When the (100) face of WGeSi (I4mm, no. 107) (thickness t = 4.9 Å) is calculated with DFT-PBE (remark: doubtful: it includes the strain energy of another functional's geometry), the E_surf is 2.12 J/m^2.
We ran DFT-PBEsol on the (010) face of ordered Sn0.5Si0.5O2 (Cmmm, no. 65) (thickness t = 6.5 Å) (remark: doubtful: it includes the strain energy of another functional's geometry) and found that its E_surf is 1.03 J/m^2.
When the (100) surface of Co4Pd3 (C2/m) (10.4 Å film) is calculated with PET-OMat-S (machine-learned potential), the E_surf is 1.91 J/m^2.
We ran DFT-PBEsol on the (010) face of PbCrO4 (lead(II) chromate) (Cmmm, no. 65) (thickness t = 13.4 Å) and found that its E_surf is 0.52 J/m^2.
When the (11-20) surface of HgZnBiBr (P3m1) (7.0 Å film) is calculated with PET-OMat-S (machine-learned potential), the E_surf is 0.07 J/m^2.
As measured, Pd (fcc, Fm-3m) has a mean surface energy of 2.1 J/m². When the (10-10) face of hexagonal close-packed palladium (thickness t = 9.6 Å) is calculated with DFT-r2SCAN, the E_surf is 1.48 J/m^2.
When the (110) face of KInS2 (I-42d, no. 122) (thickness t = 10.1 Å) is calculated with DFT-PBE (remark: doubtful: it includes the strain energy of another functional's geometry), the E_surf is 0.36 J/m^2.
We ran PET-MAD-S 1.6 (machine-learned potential) on the (0001) face of SnO2 (tin(IV) oxide) (P3_121, no. 152) (thickness t = 10.4 Å) and found that its E_surf is 0.65 J/m^2.
When the (010) face of NiAuSn8 (C222, no. 21) (thickness t = 5.7 Å) is calculated with DFT (LDA), the E_surf is 0.43 J/m^2.
When the (010) face of Ti2Nb3CN4 (Immm, no. 71) (thickness t = 6.5 Å) is calculated with SevenNet-0 (machine-learned potential), the E_surf is 1.04 J/m^2.
When the (001) face of Ni3Sn4 (C2/m, no. 12) (thickness t = 10.0 Å) is calculated with MACE-MPA-0 (machine-learned potential), the E_surf is 0.84 J/m^2.
We ran DFT-PBE on the (0001) face of C40 tantalum disilicide (P6_422, no. 181) (thickness t = 4.4 Å) and found that its E_surf is 2.15 J/m^2.